Calculated properties

a 5-layer stack of WS2 in AbA CaC AcA CaC AcA stacking (sites lettered from the bottom, anions in capitals) was studied in rev-vdW-DF2 (remark: not checked against measurements), where its mean electrostatic potential at the atomic positions in layer 2 referenced to that in layer 1 (bottom layer counted first) equals 68.3 mV, its mean electrostatic potential at the atomic positions in layer 3 referenced to that in layer 2 (bottom layer counted first) equals -0.1 mV, its mean electrostatic potential at the atomic positions in layer 4 referenced to that in layer 3 (bottom layer counted first) equals -0.1 mV and its mean electrostatic potential at the atomic positions in layer 5 referenced to that in layer 4 (bottom layer counted first) equals -8.1 mV. Within r²SCAN+rVV10, a 4-layer stack of MoSi2N4 in AbBcBbA BcCaCcB AbBcBbA BcCaCcB stacking (sites lettered from the bottom, anions in capitals) (remark: not checked against measurements) is found to have a mean electrostatic potential at the atomic positions in layer 2 referenced to that in layer 1 (bottom layer counted first) of 129.6 mV, a 2D electron density gained by layer 2 from layer 1 beneath it of -2.64 ×10¹² cm⁻², a mean electrostatic potential at the atomic positions in layer 3 referenced to that in layer 2 (bottom layer counted first) of -125.6 mV, a 2D electron density gained by layer 3 from layer 2 beneath it of 2.67 ×10¹² cm⁻², a mean electrostatic potential at the atomic positions in layer 4 referenced to that in layer 3 (bottom layer counted first) of 122.9 mV and a 2D electron density gained by layer 4 from layer 3 beneath it of -2.65 ×10¹² cm⁻².